Computed values

Zn₂MgAs₂ (No. 164) | r2SCAN meta-GGA | phonon free energy at 50 K 26 meV/atom | phonon free energy at 100 K 22 meV/atom | phonon free energy at 200 K 0.0 meV/atom | phonon free energy at 298 K -32 meV/atom | phonon free energy at 600 K -176 meV/atom | phonon free energy at 1000 K -427 meV/atom